| crystal | space group | system | theory | remark | result |
|---|---|---|---|---|---|
| TaIr4Al5(101) surface | P4/mmm | thickness t = 8.7 Å | SCAN+rVV10 | doubtful: it includes the strain energy of another functional's geometry | surface formation energy 3.30 J/m² |
| TiVGe(001) surface | I4/mmm | thickness t = 6.9 Å | PBEsol | - | vacuum work function 3.63 eV |
| WMoSn | I4/mmm | neutral vacant tungsten site, 30-atom cell, chemical potentials of the pure elements | r²SCAN | - | formation energy 3.76 eV |
| Sc2AsO | R-3m | arsenic-site silicon, 1 out of 7 | PBEsol | - | average DOS within approximately ±0.4 eV of the Fermi level 0.423 states/eV per atom |
| InAl2NP2 | I-4m2 | neutral N vacancy, 30-atom cell | HSE06 | - | calculated width of the largest electronic gap close to EF 0.705 eV; calculated E_gap (HOMO-LUMO) 0.000 eV |
| NaRaIrH6 | F-43m | - | r²SCAN | - | a 7.977 Å |
| Au13Cu3 | Amm2 | - | r²SCAN | - | average DOS within approximately ±0.4 eV of the Fermi level 0.262 states/eV per atom |
| HfPd9Zn2 | P4/mmm | - | HSE12s | - | average DOS within approximately ±0.4 eV of the Fermi level 0.572 states/eV per atom |
| AgZnPO4(100) surface | I-4 | thickness t = 12.8 Å | SCAN+rVV10 | - | calculated Eg 2.32 eV |
| Cu4Cd2Si2Te3Se5 | Cm | - | LDA | doubtful: it includes the strain energy of another functional's geometry | mixing energy relative to Cu2CdSiTe4 and Cu2CdSiSe4 in the Aem2 structure 15.34 meV atom⁻¹ |
| TaNb3V2C3 | P3m1 | neutral vacant vanadium site (site 1 of 2), 36-atom cell, chemical potentials of the pure elements | r²SCAN+SOC | doubtful: it includes the strain energy of another functional's geometry | formation energy 4.41 eV |
| RbAgC2 | P4/mmm | carbon-site arsenic, 1 out of 16 | PBEsol | - | ΔE_sub 1.73 eV |
| Rb2CdFCl3(010) surface | Immm | thickness t = 12.9 Å | HSE12s | - | calculated Eg 4.98 eV |
| Sr2NbO4 | I4/mmm | neutral vacant niobium site, 35-atom cell, chemical potentials of the pure elements | r²SCAN | - | formation energy 0.65 eV |
| Ca2Rh2Sb(100) surface | C2/c | thickness t = 14.4 Å | HISS | doubtful: it includes the strain energy of another functional's geometry | surface formation energy 1.08 J/m² |
| TaW4 | I4/m | (100) surface, 14.2 Å film | LDA | doubtful: it includes the strain energy of another functional's geometry | surface formation energy 4.22 J/m² |